Computed values

Calculations on Pd₂PtCu (space group Cmmm, orthorhombic) with r2SCAN meta-GGA yield an absorptive part of the interband relative permittivity at 0.5 eV of 109, an absorptive part of the interband relative permittivity at 0.75 eV of 53, an absorptive part of the interband relative permittivity at 1 eV of 35, an absorptive part of the interband relative permittivity at 1.25 eV of 25, an absorptive part of the interband relative permittivity at 1.5 eV of 21 and an absorptive part of the interband relative permittivity at 2 eV of 16.
With r2SCAN meta-GGA, we obtain for LaRh2Si (space group Cmcm) an absorptive part of the interband relative permittivity at 0.5 eV of 42, an absorptive part of the interband relative permittivity at 0.75 eV of 31, an absorptive part of the interband relative permittivity at 1 eV of 28, an absorptive part of the interband relative permittivity at 1.25 eV of 32, an absorptive part of the interband relative permittivity at 1.5 eV of 27 and an absorptive part of the interband relative permittivity at 2 eV of 20.
Calculations on ScNiP (space group Pnma, orthorhombic) with r2SCAN meta-GGA yield an absorptive part of the interband relative permittivity at 0.5 eV of 22, an absorptive part of the interband relative permittivity at 0.75 eV of 17, an absorptive part of the interband relative permittivity at 1 eV of 22, an absorptive part of the interband relative permittivity at 1.25 eV of 23, an absorptive part of the interband relative permittivity at 1.5 eV of 24 and an absorptive part of the interband relative permittivity at 2 eV of 23.
With r2SCAN meta-GGA, we obtain for Pt₆GaSi (space group I-42m, tetragonal) an absorptive part of the interband relative permittivity at 3 eV of 16 and an absorptive part of the interband relative permittivity at 5 eV of 8.6.
With r2SCAN meta-GGA, we obtain for WCr (space group Pm-3m) an absorptive part of the interband relative permittivity at 3 eV of 26 and an absorptive part of the interband relative permittivity at 5 eV of 26.
With r2SCAN meta-GGA, we obtain for BaSrSn₄ (space group P2/m, monoclinic) an absorptive part of the interband relative permittivity at 0.5 eV of 14, an absorptive part of the interband relative permittivity at 0.75 eV of 10, an absorptive part of the interband relative permittivity at 1 eV of 10, an absorptive part of the interband relative permittivity at 1.25 eV of 10, an absorptive part of the interband relative permittivity at 1.5 eV of 13 and an absorptive part of the interband relative permittivity at 2 eV of 20.
Calculations on Sc₇Ir₂Se₂ (space group Imm2, orthorhombic) with r2SCAN meta-GGA yield an absorptive part of the interband relative permittivity at 3 eV of 10 and an absorptive part of the interband relative permittivity at 5 eV of 8.0.
With r2SCAN meta-GGA, we obtain for YZrMo₄ (space group F-43m, cubic) an absorptive part of the interband relative permittivity at 0.5 eV of 80, an absorptive part of the interband relative permittivity at 0.75 eV of 43, an absorptive part of the interband relative permittivity at 1 eV of 44, an absorptive part of the interband relative permittivity at 1.25 eV of 43, an absorptive part of the interband relative permittivity at 1.5 eV of 49 and an absorptive part of the interband relative permittivity at 2 eV of 37.
Calculations on BaLa₂Ru (space group R3m, rhombohedral) with r2SCAN meta-GGA yield an absorptive part of the interband relative permittivity at 3 eV of 13 and an absorptive part of the interband relative permittivity at 5 eV of 3.8.
Calculations on Mo₃CoB₃ (space group Cmcm, orthorhombic) with r2SCAN meta-GGA yield an absorptive part of the interband relative permittivity at 3 eV of 18 and an absorptive part of the interband relative permittivity at 5 eV of 14.
With r2SCAN meta-GGA, we obtain for CoAsTe (space group P2₁/c, monoclinic) an absorptive part of the interband relative permittivity at 0.5 eV of 3.4, an absorptive part of the interband relative permittivity at 0.75 eV of 5.2, an absorptive part of the interband relative permittivity at 1 eV of 5.5, an absorptive part of the interband relative permittivity at 1.25 eV of 14, an absorptive part of the interband relative permittivity at 1.5 eV of 18 and an absorptive part of the interband relative permittivity at 2 eV of 23.
Calculations on La₂Cu₅Ge₃ (space group Ibam, orthorhombic) with r2SCAN meta-GGA yield an absorptive part of the interband relative permittivity at 0.5 eV of 100, an absorptive part of the interband relative permittivity at 0.75 eV of 47, an absorptive part of the interband relative permittivity at 1 eV of 32, an absorptive part of the interband relative permittivity at 1.25 eV of 22, an absorptive part of the interband relative permittivity at 1.5 eV of 15 and an absorptive part of the interband relative permittivity at 2 eV of 10.
Calculations on MgPdGa (space group P-6m2, hexagonal) with r2SCAN meta-GGA yield an absorptive part of the interband relative permittivity at 3 eV of 11 and an absorptive part of the interband relative permittivity at 5 eV of 5.9.
Calculations on BaPd₅Sb₂ (space group Immm, orthorhombic) with r2SCAN meta-GGA yield an absorptive part of the interband relative permittivity at 0.5 eV of 81, an absorptive part of the interband relative permittivity at 0.75 eV of 31, an absorptive part of the interband relative permittivity at 1 eV of 23, an absorptive part of the interband relative permittivity at 1.25 eV of 19, an absorptive part of the interband relative permittivity at 1.5 eV of 17 and an absorptive part of the interband relative permittivity at 2 eV of 14.
Calculations on NbRh2Al3 (space group P4/mmm) with r2SCAN meta-GGA yield an absorptive part of the interband relative permittivity at 0.5 eV of 48, an absorptive part of the interband relative permittivity at 0.75 eV of 35, an absorptive part of the interband relative permittivity at 1 eV of 32, an absorptive part of the interband relative permittivity at 1.25 eV of 27, an absorptive part of the interband relative permittivity at 1.5 eV of 26 and an absorptive part of the interband relative permittivity at 2 eV of 18.
Calculations on Ti₂V₂Mo₃ (space group R-3m, rhombohedral) with r2SCAN meta-GGA yield an absorptive part of the interband relative permittivity at 0.5 eV of 100, an absorptive part of the interband relative permittivity at 0.75 eV of 63, an absorptive part of the interband relative permittivity at 1 eV of 51, an absorptive part of the interband relative permittivity at 1.25 eV of 36, an absorptive part of the interband relative permittivity at 1.5 eV of 29 and an absorptive part of the interband relative permittivity at 2 eV of 25.
Calculations on europium iron arsenide (space group I4/mmm, tetragonal) with r2SCAN meta-GGA yield an absorptive part of the interband relative permittivity at 0.5 eV of 23, an absorptive part of the interband relative permittivity at 0.75 eV of 19, an absorptive part of the interband relative permittivity at 1 eV of 13, an absorptive part of the interband relative permittivity at 1.25 eV of 16, an absorptive part of the interband relative permittivity at 1.5 eV of 24 and an absorptive part of the interband relative permittivity at 2 eV of 19.
With r2SCAN meta-GGA, we obtain for Ni₆ZnAl (space group P4/mmm, tetragonal) an absorptive part of the interband relative permittivity at 3 eV of 9.3 and an absorptive part of the interband relative permittivity at 5 eV of 7.4.
With r2SCAN meta-GGA, we obtain for Hf₄C₃P (space group R-3m, rhombohedral) an absorptive part of the interband relative permittivity at 3 eV of 12 and an absorptive part of the interband relative permittivity at 5 eV of 10.
With r2SCAN meta-GGA, we obtain for Sc₃AsTe₂ (space group C2/c, monoclinic) an absorptive part of the interband relative permittivity at 0.5 eV of 31, an absorptive part of the interband relative permittivity at 0.75 eV of 21, an absorptive part of the interband relative permittivity at 1 eV of 8.7, an absorptive part of the interband relative permittivity at 1.25 eV of 5.9, an absorptive part of the interband relative permittivity at 1.5 eV of 5.1 and an absorptive part of the interband relative permittivity at 2 eV of 4.5.
Calculations on Mg₈Ni₂Pt (space group C2/m, monoclinic) with r2SCAN meta-GGA yield an absorptive part of the interband relative permittivity at 0.5 eV of 65, an absorptive part of the interband relative permittivity at 0.75 eV of 55, an absorptive part of the interband relative permittivity at 1 eV of 34, an absorptive part of the interband relative permittivity at 1.25 eV of 21, an absorptive part of the interband relative permittivity at 1.5 eV of 20 and an absorptive part of the interband relative permittivity at 2 eV of 21.
Calculations on Ti₄InC₂Sb (space group P-6m2, hexagonal) with r2SCAN meta-GGA yield an absorptive part of the interband relative permittivity at 3 eV of 11 and an absorptive part of the interband relative permittivity at 5 eV of 11.
With r2SCAN meta-GGA, we obtain for SrAg₃S₃ (space group R-3, rhombohedral) an absorptive part of the interband relative permittivity at 0.5 eV of 22, an absorptive part of the interband relative permittivity at 0.75 eV of 6.1, an absorptive part of the interband relative permittivity at 1 eV of 2.3, an absorptive part of the interband relative permittivity at 1.25 eV of 1.0, an absorptive part of the interband relative permittivity at 1.5 eV of 0.39 and an absorptive part of the interband relative permittivity at 2 eV of 0.20.
With r2SCAN meta-GGA, we obtain for TiWP (space group P-62m, hexagonal) an absorptive part of the interband relative permittivity at 3 eV of 21 and an absorptive part of the interband relative permittivity at 5 eV of 9.0.